Simulation summary

crystal & space group & case & functional & remark & result & experiment \\
\hline
yttrium oxychloride & R$\bar{3}$m, no. 166 & - & HSE06+BSE & - & binding energy E$_{bind}$ of the lowest momentum-direct exciton 1.181 eV; 589 nm refractive index with excitonic contributions included 1.923 & - \\
wurtzite-derived Mg$_{2}$PN$_{3}$ & - & +1% biaxial strain in the (100) plane & HSE06+BSE & - & binding energy E$_{bind}$ of the lowest momentum-direct exciton 0.612 eV; 589 nm refractive index with excitonic contributions included 2.164 & - \\
K2NiF4-type dicalcium silicate & - & +3% biaxial strain in the (100) plane & HSE06+BSE & - & binding energy E$_{bind}$ of the lowest momentum-direct exciton 0.610 eV; lowest optically allowed excitonic transition energy 6.175 eV; 589 nm refractive index with excitonic contributions included 1.967 & unstrained Ca2SiO4 (β (larnite), P21/c): refractive index = 1.715 (at 589 nm) \\
SnCaF$_{4}$ & P4/mmm, no. 123 & - & HSE06+BSE & - & binding energy E$_{bind}$ of the lowest momentum-direct exciton 1.046 eV; lowest optically allowed excitonic transition energy 4.006 eV; 589 nm refractive index with excitonic contributions included 1.970 & - \\
YSc$_{2}$AlO$_{6}$ & R3, no. 146 & - & HSE06+BSE & - & binding energy E$_{bind}$ of the lowest momentum-direct exciton 0.959 eV; lowest optically allowed excitonic transition energy 5.292 eV; 589 nm refractive index with excitonic contributions included 2.048 & - \\
SrSnTeO$_{6}$ & P312, no. 149 & - & HSE06+BSE & - & binding energy E$_{bind}$ of the lowest momentum-direct exciton 1.044 eV; 589 nm refractive index with excitonic contributions included 1.886 & - \\
rubidium chloride & P6$_{3}$/mmc, no. 194 & - & HSE06+BSE & - & binding energy E$_{bind}$ of the lowest momentum-direct exciton 1.025 eV; lowest optically allowed excitonic transition energy 4.764 eV; 589 nm refractive index with excitonic contributions included 1.705 & RbCl (cubic, Fm-3m): refractive index = 1.4936 (at 589 nm) \\
Lu$_{2}$CN$_{2}$O$_{2}$ & P6$_{3}$/mmc, no. 194 & on the lattice of Y2CN2O2 & HSE06+BSE & doubtful & binding energy E$_{bind}$ of the lowest momentum-direct exciton 0.720 eV; 589 nm refractive index with excitonic contributions included 1.988 & - \\